Computed values

alpha-Al₂O₃ in No. 167, O vacancy adjacent to a La dopant on an Al site (V_O–La_Al), lowest-energy structure taken separately for each charge
functional: r²SCAN
remark: not checked against measurements
(+/0) thermodynamic transition level above the valence band edge: 4.01 eV
linear pressure coefficient of ε(+1/0) − E_VBM: 2 meV/GPa
rate of change with pressure of E_C − E_T for the (+1/0) level: 47 meV/GPa

3C-SiC, C vacancy (V_C), μ_tot(q = +1) = 1 μB, μ_tot(q = 0) = 0 μB
functional: HSE
remark: such values missed their lab check
FWHM at 0 K of the luminescence from hole capture by a centre of charge 0: 0.43 eV

wurtzite AlN in No. 186, Sc dopant on an Al site adjacent to a B dopant on an Al site (Sc_Al–B_Al), charge +1, spin 1/2, about Cs symmetry, nucleus: Sc with 4 N at 2.03 to 2.12 Å, part of the defect, 3.01 Å from the atom with the most spin
functional: PBEsol on HSE06 geometries
remark: transition-metal guests' couplings missed their lab check
Fermi contact hyperfine coupling of ⁴⁵Sc: 1.65 MHz
anisotropic hyperfine constant b of ⁴⁵Sc (A∥ = a + 2b): 0.70 MHz

isolated Al adatom at the A-type step (square microfacet) of Zr(0001)
functional: transition-state theory on RPBE with PBEsol's prefactor
remark: the same calculation in r2SCAN+rVV10 missed its lab check on barriers; the program warned about an electronic state; the slab's magnetism may be an artefact; only a scale, as the barrier is under 3 kT
hop frequency per pathway on the terrace at 250 °C: 2.6e+11 s⁻¹
hop frequency per pathway on the terrace at 400 °C: 4.7e+11 s⁻¹

GaN(10-10) surface with each top-layer Ga capped by one NH₂ and each top-layer N by one H, band of the rock of NH2 bonded to Ga (2 modes per cell) at the reacting site before the step N-H* + SiMe3(NMe2) → N-SiMe3* + HNMe2, A_cell = 1.0 nm²
functional: GGA-PBEsol
remark: not checked against measurements; rough, from few k-points
sum of the two in-plane components of the infrared intensity per cell: 160 km/mol

reaction CO* → C* + O* on Al/Cu-terminated η2-CuAl(001) (axes b < c < a)
functional: rev-vdW-DF2
remark: the surface itself rearranges
C-O bond length in the transition state (breaking bond): 2.03 Å
modulus of the imaginary harmonic frequency of the transition structure on a rigid slab: 268 cm⁻¹
q_ads(TS), net Bader charge: -2.88 e
ZPE correction to the forward barrier: -0.04 eV

tetragonal (P42/nmc) Hf0.5Zr0.5O2 with Sc on 6.25% of the cation sites and W on 3.12% of the cation sites, stress-free, one quasi-random Zr15Hf14Sc2WO64 cell
functional: HSE06 on r2SCAN+rVV10 geometries
remark: the same calculation in r2SCAN+rVV10 missed its lab check
energy above the polar orthorhombic phase (Pca2_1): 43.7 meV per formula unit

gas-phase dissociative electron attachment e⁻ + Ti(NHtBu)(OMe)3 → Ti(NHtBu)(OMe)2 + OCH3⁻
functional: B2GP-PLYP-D3(BJ)//ωB97X-D3(BJ)
remark: not checked against measurements
thermodynamic energy threshold E_thr at 0 K: 2.74 eV

amorphous In-Ga-Zn-O (In:Ga:Zn = 3:2:1), In atom (with a share of the trapped electrons; neighbours O at 2.12, 2.24, 2.25, 2.34 and 2.36 Å; nearest metal In at 2.87 Å; 3.97 Å from the defect) at interstitial H (charge -1; as a hydroxyl; nearest metals Ga at 2.3 Å, Zn at 2.6 Å, In at 2.7 Å, Ga at 2.7 Å and Ga at 3.0 Å)
functional: r²SCAN
remark: a learned potential made the glass; it may ionize in a larger cell; metals trap two of the electrons, and in HSE06 such forms are almost never as stable as charge +1
increase in s-electron count within the atomic sphere relative to the same atom without the defect: 0.11

V_O near the a-La₂O₃/a-HfO₂ interface, layer: amorphous La₂O₃, distance from interface 1: 3.5 Å, bonded atoms: 4 La
functional: HSE
remark: one site in one model; a lower electronic state wasn't relaxed; includes a wider rearrangement of the stack; not converged with the cell's size; this method missed its lab check
Hubbard U of the defect level, U_eff, with q = -1 as the middle charge state: -0.26 eV

HCl/hexagonal La₂O₃(0001) at 3.3 HCl nm⁻², from the clean surface, A = 1.20 nm² per surface cell
functional: RPBE//r2SCAN+rVV10
remark: a rebuilt layer, which a real surface needn't reach
vacuum-level shift ΔE_vac from the unmodified surface, with the slab-interior potential as reference: 0.79 eV

β-phase Ga₂O₃ (C2/m) doped on Ga sites to Ce/(Ce + Ga) = 1.67 at.% (6.3×10²⁰ Ce atoms/cm³), ordered array of neutral impurities, 6 nearest-neighbor O, pure host's r2SCAN lattice, spin-orbit coupling neglected
functional: LAK on r2SCAN geometries
remark: not checked against measurements; dopant states pin the Fermi level, so the carrier count is an estimate
E_F relative to the CB edge (undoped host, rigid bands, equal number of added electrons): 0.355 eV
Fermi-level density of states N(E_F) for the same number of electrons in rigid host bands: 7e+20 per eV per cm³

TiSi₂ in No. 70, vacancy-assisted Sb migration, substitutional on the Si site, paired with V_Si, lattice parameters a < b < c
functional: optB86b-vdW on r2SCAN geometries
remark: not checked against measurements; activation energies built on it missed their lab check
barrier to migration parallel to the (001) plane: 0.90 eV
upper limit on the migration energy for diffusion in all three dimensions: 0.98 eV
highest transition-state energy among the impurity hops, referenced to the ground-state impurity–vacancy complex: 0.71 eV

amorphous In-Ga-Zn-O (In:Ga:Zn = 5:1:3), In atom (bonded to 6 O at 2.09 to 2.42 Å), defect-free quenched configuration #5
functional: r2SCAN with semicore states
remark: such values missed their lab check, which had only other elements; a learned potential made the glass
QCC C_Q for In-115: -240 MHz

TiN in No. 225, ordered alloy with Cl on 1 of 8 N sites, neutral Ti8N7Cl cell of symmetry Fm-3m, in tension along [100], other stresses relaxed
functional: r²SCAN
elastic strain energy per atom under a tensile strain of 15%: 179.2 meV/atom
elastic strain energy per atom under a tensile strain of 17.5%: 219.5 meV/atom
elastic strain energy per atom under a tensile strain of 20%: 259.1 meV/atom
elastic strain energy per atom under a tensile strain of 22.5%: 297.6 meV/atom

TaC in No. 225, free-standing 1.34 nm thick (100) film, 6-atomic-layer film with current flowing along [001] at 300 K
functional: PBEsol + non-self-consistent spin-orbit coupling on rescaled r2SCAN geometries
remark: not checked against measurements
ballistic conductance per unit width for a Fermi level shift of -0.2 eV: 13.8 G₀/nm
ballistic conductance per unit width for a Fermi level shift of -0.1 eV: 14.3 G₀/nm
ballistic conductance per unit width for a Fermi level shift of +0.1 eV: 14.8 G₀/nm
ballistic conductance per unit width for a Fermi level shift of +0.2 eV: 16.0 G₀/nm